Computed values

r2SCAN+rVV10 predicts that TiMnAs (space group P-62m) has a density of 6.78 g/cm³, an energy above competing phases of 25 meV/atom and a cohesive energy of 4.58 eV/atom. r²SCAN predicts that InIr2PS3 (space group Ima2) has a density of 7.71 g/cm³, an energy above competing phases of 161 meV/atom and a cohesive energy of 4.68 eV/atom. r2SCAN+rVV10 gives 2H-LaBr2 (space group P63/mmc) a density of 4.91 g/cm³, an energy above competing phases of 19 meV/atom and a cohesive energy of 4.46 eV/atom. r2SCAN+U+rVV10 gives FeThI5Br (space group P-1) a density of 4.94 g/cm³ and an energy above competing phases of 77 meV/atom. GGA-PBE predicts that Rb2NiCl6 (space group Fm-3m) has a density of 2.88 g/cm³, an energy above competing phases of -42 meV/atom and a cohesive energy of 2.86 eV/atom. r2SCAN+rVV10 gives P4Se3 (space group R3) a density of 2.89 g/cm³, an energy above competing phases of 55 meV/atom and a cohesive energy of 3.20 eV/atom. r2SCAN+U predicts that MnPd3O4 (space group P-43n) has a density of 7.81 g/cm³, an energy above competing phases of 71 meV/atom and a states at Fermi level of 0.18 per eV per atom. GGA-PBE predicts that Tb2PdAl3 (space group R-3m) has a density of 7.05 g/cm³ and a states at Fermi level of 0.57 per eV per atom. r²SCAN gives NaFeCoAs2 (space group Pmmn) a density of 5.09 g/cm³, an energy above competing phases of 85 meV/atom, a cohesive energy of 3.51 eV/atom and a states at Fermi level of 0.34 per eV per atom. r²SCAN predicts that MgCdSiS4 (space group I-4) has a density of 3.05 g/cm³, an energy above competing phases of 62 meV/atom and a cohesive energy of 3.75 eV/atom. GGA-PBE predicts that ErIr4B4 (space group P42/n) has a density of 14.09 g/cm³, an energy above competing phases of -29 meV/atom and a states at Fermi level of 0.26 per eV per atom. r²SCAN predicts that CoPt2Zn (space group I4/mmm) has a density of 15.42 g/cm³, an energy above competing phases of 28 meV/atom, a cohesive energy of 4.75 eV/atom and a states at Fermi level of 0.39 per eV per atom. r²SCAN gives TiTc2O6 (space group P42/mnm) a density of 5.77 g/cm³, an energy above competing phases of 6 meV/atom and a cohesive energy of 6.02 eV/atom. r2SCAN+rVV10 gives AgCa2InSe4 (space group Cmmm) a density of 5.31 g/cm³, an energy above competing phases of 45 meV/atom and a cohesive energy of 4.00 eV/atom. r²SCAN predicts that KBaTe4 (space group P4/nbm) has a density of 4.82 g/cm³, an energy above competing phases of 35 meV/atom, a cohesive energy of 3.04 eV/atom and a states at Fermi level of 0.24 per eV per atom. r2SCAN+U+rVV10 predicts that VTcBr6 (space group R-3) has a density of 5.10 g/cm³ and an energy above competing phases of 87 meV/atom.